Simulation summary

Calculations on gaseous GeI4 with PBE0-D3(BJ) yield a Ge-I internuclear separation (center-ligand) of 2.504 Å, a q_IAO of the central Ge of 0.35 e and a net Bader charge on the Ge center of 1.04 e.

With ωB97X-D3(BJ), we obtain for GeCl4 + HI → GeCl3I + HCl (gas-phase protonolysis) a Ge-I bond length in the first product (bond formed by the reaction) of 2.45 Å, a Mayer bond index for the Ge-I bond formed in the first product of 1.11, a net atomic charge of Ge in the first product by Hirshfeld partitioning of 0.36 e, a H-Cl distance (new bond, second product) of 1.28 Å and a Mayer bond order of the new H-Cl bond in the second product of 0.99.